According to r²SCAN-L, RuNiGe2 [P4/mmm] has a D(E) averaged from about 0.2 eV below to about 0.2 eV above E_F of 0.524 states/eV per atom and an average v_F of 4.090 10⁵ m/s.

According to HSE06+D3(BJ), ordered Hf0.5Ti0.5Se2 [P2/m, monoclinic] (at 4 GPa) has a D(E) averaged from about 0.2 eV below to about 0.2 eV above E_F of 0.092 states/eV per atom.

According to OFR2, Cu4Si [I4/m] (+0.75% uniaxial strain along [001]) has a D(E) averaged from about 0.2 eV below to about 0.2 eV above E_F of 0.259 states/eV per atom, a strain energy per atom of 0.277 meV per atom and an axial stress under uniaxial loading (tensile positive) of 0.837 GPa.

At the r²SCAN+rVV10 level, palladium diselenide [P-3m1, trigonal] (in the unit cell of PdTe2) shows a D(E) averaged from about 0.2 eV below to about 0.2 eV above E_F of 0.466 states/eV per atom and an average v_F of 3.787 10⁵ m/s.